Calculated properties

At the r²SCAN on HSE06 geometries level, Mg on Si's site in 4H-SiC [P63mc] (4H polytype, charge 0, spin 1, on the quasi-cubic site of Si, about Cs symmetry) (remark: such values missed their lab check; not corrected for spin contamination) shows an axial ZFS DSS from the spin-spin interaction alone of 1575 MHz and a magnitude of the spin-spin contribution to the fine-structure parameter E of 198 MHz.
At the DD-PBE0 on HSE06 geometries level, Ge_Si–N_O in quartz (SiO2) [No. 154] (net charge +1, spin quantum number 1, approx. C1 local symmetry) (remark: such values missed their lab check; not corrected for spin contamination) shows an axial ZFS DSS from the spin-spin interaction alone of 54407 MHz and a magnitude of the spin-spin contribution to the fine-structure parameter E of 317 MHz.
At the DD-PBE0 on HSE06 geometries level, N_C–Vac_C in C [No. 227] (charge state -1, S = 1, approximately C_3v symmetry) (remark: such values missed their lab check; not corrected for spin contamination) shows an axial ZFS DSS from the spin-spin interaction alone of 3317 MHz and a magnitude of the spin-spin contribution to the fine-structure parameter E of 0.00 MHz.